[r2SCAN+rVV10] Pca2_1 ZrO2 (111) slab in vacuum (5 cation layers), polar axis c, with 1 × (O replaced by 2 F) on each face per 46 Å² cell (remark: not checked against measurements; it may have no barrier to the lower form; only metastable): mean bond length of oxygen with 4 cation neighbours on the positively polarised face = 2.18 Å, mean Bader charge of 4-coordinate oxygen at the positively polarised face = -1.35 e
[r2SCAN-D4//ωB97X-D3(BJ)] electron ionization of gaseous CrO with loss of a neutral oxygen atom to leave Cr⁺ + 2e⁻ (remark: not checked against measurements): thermodynamic threshold energy at 0 K = 12.04 eV
[r²SCAN] ZnTe [F-43m], Li on Zn's site at the intrinsic stacking fault on (111), charge -1: QTAIM charge of Li in the site adjacent to the fault plane = 0.87 e, nearest-neighbour distance of Li at the site closest to the fault plane = 2.685 Å, Q_Bader(Li), far from the fault = 0.86 e, nearest-neighbor distance of Li far from the fault = 2.675 Å
[r2SCAN+rVV10] rutile TiO2 with 2 La for Ti and 1 O vacancy in 8 formula units, lowest arrangement found, stress-free, space group P1 (remark: not checked against measurements; the rutile cell is probably only metastable; the rutile cell is partly reconstructed): CN_eff(La) = 5.9, largest lanthanum shift from the ideal position = 0.79 Å, largest oxygen shift from the ideal position = 0.77 Å
[GGA-PBEsol] P21/c monoclinic phase of Hf0.5Zr0.5O2 with Al dopants at 6.25% of cation sites and charge-neutralizing O vacancies at 1.56% of sites, clamped to the polar phase's (001) plane at -3% biaxial strain, in its own lowest orientation, one quasi-random Hf15Zr15Al2O63 cell (remark: not checked against measurements): mean static dielectric constant at fixed strain = 18.4, static κ normal to the film at fixed strain, long axis out-of-plane, 2-fold axis in-plane = 15.8, ⟨ε∞⟩ = 5.07, minimum principal static dielectric constant (clamped, constant strain) = 15.3, intermediate principal static dielectric constant at constant strain = 19.1, largest eigenvalue of the static dielectric tensor at fixed strain = 20.8
[LDA on r2SCAN+rVV10 geometries] free-standing (001) slab of monoclinic (P21/c) HfO2 with 6 cation layers, with 2 × (O replaced by 2 F) on each face per 26 Å² cell (remark: not checked against measurements): surface energy γ (mean of both faces, relative to the crystal and free HF and H2O at 0 K) = -1.02 J m-2, total energy referenced to the monoclinic (P21/c) bulk crystal and isolated HF and H2O at T = 0 K = -278.6 meV per cation, total-energy change per oxygen atom of the bare film replaced by 2 F, with uptake of HF and release of H2O (exothermic if negative) = -2.471 eV, abs. face-to-face vacuum-level offset = 0.00 eV
[r²SCAN] F occupying the oxygen site in a-Ga2O3, charge -1, as a fluoride ion, with two electrons trapped near it, with F bonded to Ga at 1.80 Å (remark: a learned potential made the glass; the ion has left its site, so it's more like an interstitial near a neutral vacancy): wavenumber of the highest harmonic normal mode of the defect in a frozen host = 528 cm-1, QTAIM charge of that F atom = -0.78 e
[PBE0-D3(BJ)] gas-phase reaction SnCl2 → SnCl + Cl: R(Sn-Cl_LG) in the reactant, LG = leaving group = 2.364 Å, summed Wiberg-Mayer bond order to the departing ligand = 0.95, reciprocal of the compliance constant of the bond that breaks = 193 N/m, sum of Bader atomic charges over the leaving ligand in the reactant = -0.61 e, electronic bond dissociation energy without fragment relaxation = 400 kJ mol⁻¹
[PBEsol on HSE06 geometries] gallium arsenide (GaAs), complex of a N substitutional on As and a missing Ga atom, charge -2, spin 1/2, about C1 symmetry, nucleus: Ga with 4 As at 2.46 to 2.50 Å, 2.47 Å from the atom with the most spin: atomic spin population (Voronoi partitioning) = 0.030 electrons
[DLPNO-CCSD(T)/CBS//B3LYP-D4 plus ωB97M-V/SMD solvation with no outer waters and a literature proton hydration energy] the aqueous equilibrium [Ge(OH)3(H2O)2]⁺ ⇌ [Ge(OH)4] + H2O + H⁺ (remark: the same calculation in ωB97M-V/SMD missed its lab check; the method's mean absolute error on like measurements is 4.4 log units): pK_a at 25 °C = -10.9
[rev-vdW-DF2] Rh(cyclo[CH2CH2CHCHCH2CHCHCH])(EtCp) adsorbed on Rh(111): net atoms-in-molecules (AIM) charge of the adsorbate = -0.13 e, work function shift on adsorption at 1 adsorbate per 1.57 nm² = -1.34 eV, upper end of the adsorbate's harmonic vibrational spectrum = 3075 cm-1
[r2SCAN+rVV10] a free-standing (001) film of 6 cation layers cut from polar orthorhombic (Pca21) HfO2, polar axis c, 1×2 cell, with 2 × (OH⁻ added on the positive face and H⁺ added on the negative face), doped with 1 Y for Hf and 1 interstitial H per 52 Å² cell, dopants in the middle layers (remark: not checked against measurements; includes a lasting rearrangement of the host; sensitive to the arrangement of H; the k-mesh can miss a band edge): IP of the P+ surface = 6.65 eV, ionization potential of the negatively polarized surface = 5.78 eV, electron affinity (EA) on the face with positive polarisation charge = 2.52 eV, P− surface electron affinity = 1.66 eV, calculated bandgap energy (counting any surface states) = 4.13 eV
[rev-vdW-DF2] CH3C(CH3)CH3 on the (10-15) surface of ruthenium (remark: this method missed its lab check): formation energy (reference species: CH4(g), H2(g)) = 1.54 eV
[HSE] α-quartz silica, complex of a P substitutional on Si and a missing O atom, in its lowest form at each charge (remark: its two charges lie on unlike sites or axes; not checked against measurements): (+1/0) level relative to the valence band maximum = 5.42 eV, d(ET − EV)/dp, +1/0 level = 131 meV/GPa, pressure coefficient of the depth of the (+1/0) charge transition level below the conduction band edge = -26 meV/GPa
[r2SCAN+rVV10] rock-salt MgO, (111) film at 0% biaxial strain, space group Fm-3m, pseudocubic axes a ≤ b ≤ c (remark: not checked against measurements): lattice parameter a = 4.187 Å, b-axis length = 4.187 Å, lattice constant c = 4.187 Å, volume per formula unit = 18.35 Å^3
[PW6B95-D3(BJ)//ωB97X-D3(BJ)] the reactant complex of the gas-phase protolysis TiCl4 + CH3CH(CH3)OH → Ti(CH3CH(CH3)O)Cl3 + HCl, singlet (remark: not checked against measurements): relative enthalpy ΔH at 298 K (isolated reactants taken as zero) = -53.6 kJ mol⁻¹
[PBEsol on r2SCAN+rVV10 geometries] wurtzite-phase AlN(0001) capacitor with SrO-terminated SrIrO3(001) top and bottom electrodes shorted together, 8 cation planes thick, cubic perovskite SrIrO3 strained to fit the film, abrupt single-domain model (remark: the same calculation in r2SCAN+rVV10 missed its lab check; an electrode reconstructed; carriers spilled into the film in r2SCAN+rVV10, so barriers and fields reflect a pinned band edge, not the interface; includes any change in the interface's bonding): change in electron Schottky barrier height on polarization reversal (P away from minus toward the electrode) = 2.75 eV
[r²SCAN] low-density non-crystalline InGaZnO4 (mass density 4.75 g/cm³), O atom (neighbours Zn at 1.86 Å (which has 3 O), Ga at 1.93 Å (4 O), Ga at 1.98 Å (5 O); 3.73 Å from the defect) at an O vacancy (charge +2; the missing O was bonded to 2 In and 1 Zn; nearest metals In at 2.5 Å, Zn at 2.6 Å, In at 2.7 Å, Ga at 3.3 Å and Ga at 3.6 Å) (remark: not checked against measurements; a learned potential made the glass; the structure isn't a minimum in HSE06; includes a lasting rearrangement of the glass; without the cell's charged background, about 0.2 eV higher per unit of positive charge; with the core hole its sign may differ): initial-state O 1s core-level binding energy shift relative to the O average in the defect-free film = 0.57 eV, O 1s binding energy shift in the initial-state approximation, relative to the same atom without the defect = 0.50 eV
[rev-vdW-DF2] clean AlN(10-10), band of the free N-H stretch of weakly hydrogen-bonded NH2 bonded to Al and N (one mode per cell) at the reacting site after the step N2H4(g) → N2H3* + H* (at two bonded surface atoms (bare Al and bare N)), 1.2 nm² cell (remark: not checked against measurements; the product may have lower forms): IR band intensity per simulation cell (electric field along the surface normal) = 5.0 km/mol
[HSE06 (partly with r2SCAN force constants) + T-matrix and Boltzmann transport] cubic boron arsenide, F substitutional on As, charge +1, 1 unpaired electron, F relaxed off the site, no free-carrier scattering, 1e20 defects/cm³ (remark: the same calculation in r2SCAN missed its lab check on dopants that give free carriers; leaves out scattering by the defect's spin or reorientation; from a small supercell, whose images affect the defect strongly): average mass-only phonon-defect scattering rate at 1.5 THz = 0.11 ns⁻¹, average mass-only phonon-defect scattering rate at 2 THz = 0.35 ns⁻¹, average mass-only phonon-defect scattering rate at 3 THz = 1.7 ns⁻¹, average mass-only phonon-defect scattering rate at 4 THz = 5.8 ns⁻¹, average mass-only phonon-defect scattering rate at 6 THz = 35 ns⁻¹, average mass-only phonon-defect scattering rate at 8 THz = 62 ns⁻¹
[r²SCAN] H_O (one H on an O site) in amorphous In-Ga-Zn oxide with In:Ga:Zn = 1:3:6, charge -1, with H bonded to Ga at 1.56 Å, Zn at 2.20 Å, and 2.50 Å from the nearest O (remark: a learned potential made the glass; this method's wavenumbers just missed their lab check): maximum harmonic vibrational wavenumber of H = 1906 cm-1, Bader net charge on hydrogen = -0.43 e
[r²SCAN] beta-Si3N4 [P63/m], Ge on Si's site next to Si on N's site, charge +3, Cs symmetry, local vibrational mode: the 2nd highest of 4, mostly of atoms other than the defect's Si, in a phonon gap (remark: its lab check passed, but had no case like this): change in harmonic wavenumber when the defect's silicon-28 atom is replaced by silicon-30 = -1.1 cm-1
[r2SCAN+rVV10] RuCp2 adsorbed on Si(111), with one Cl on each top Si atom, coverage 0.87 per nm², intact (remark: the gap nearly closes, so it's sensitive to the cell and method): surface deformation energy = 0.00 eV, E(adsorbate in adsorbed geometry) − E(relaxed free adsorbate) = 0.00 eV, interaction energy of adsorbate and substrate frozen in their adsorbed geometries = -0.45 eV, ΔEc,nl on adsorption (nonlocal dispersion term) = -0.34 eV
[PBEsol on r2SCAN+rVV10 geometries] rutile TiO2 with 1 Zr for Ti in 8 formula units, (001) film at 0% biaxial strain, space group C2/m, the ideal rutile cell's axes a ≤ b (remark: this method missed its lab check): high-frequency dielectric constant along a = 6.83, ion-clamped dielectric constant along b = 6.83, cc component of the high-frequency dielectric tensor ε∞ = 8.14